Calculated properties

a collision-limit estimate on ωB97M-V//PBE0-D3(BJ) gives the gas-phase reaction SiH3Ph → SiH3 + Ph (remark: not checked against measurements) an upper-bound log10 k(p→∞) at 200 °C, with k in s⁻¹ of -27.2, an upper-bound log10 k(p→∞) at 300 °C, with k in s⁻¹ of -19.3 and an upper-bound log10 k(p→∞) at 400 °C, with k in s⁻¹ of -13.7.

a collision-limit estimate on CCSD(T)//PBE0-D3(BJ) predicts that the gas-phase reaction CoCp2 → CoCp + Cp (remark: not checked against measurements; a ground state's spin is unsure; a large T1 diagnostic; the program warned about an electronic state) has an upper-bound log10 k(p→∞) at 200 °C, with k in s⁻¹ of -25.4, an upper-bound log10 k(p→∞) at 300 °C, with k in s⁻¹ of -17.5 and an upper-bound log10 k(p→∞) at 400 °C, with k in s⁻¹ of -11.9.